Computed values

## double perovskite Ca2FeReO6
r²SCAN+U results
principal EFG component Vzz at the Re site: 9.71 ×10²¹ V/m²
ηQ(Re): 0.95
absolute value of the nuclear quadrupole coupling constant of rhenium: 455 MHz
highest pure quadrupole resonance frequency of rhenium: 121 MHz

## LaAlO3 (space group #2)
r2SCAN results
number of 2p electrons per oxygen atom in filled states: 5.0
occupied O 2p band center relative to the valence band maximum: -1.64 eV

## TlSrMnCl6 (space group P-3)
r²SCAN+U+rVV10 results
magnitude of the Mn spin magnetic moment with spin-orbit coupling: 4.36 μB

## Tl2CaCeS4 (space group #10)
r²SCAN+rVV10 results
effective mass of electrons along the crystallographic b axis: 8.4 m_e
me* along [101]: 22 m_e

## Tb2BiO2 (space group #139)
r2SCAN results
incompressibility: 77 GPa

## Rb6AlP3 (space group #11)
r²SCAN+rVV10 results
E(VB) − E(VB−1): 0.12 eV

## NaAg2TeCl8 (space group #10)
r²SCAN+rVV10 results
nearest-neighbour Ag–Cl distance: 2.50 angstrom
nearest-neighbour Te–Cl distance: 2.53 angstrom
nearest-neighbour Na–Cl distance: 2.68 angstrom

## rocksalt BaPo
r²SCAN+rVV10 results
elastic constant C11: 72.7 GPa
elastic constant C12: 7.6 GPa
elastic constant C44: 10.6 GPa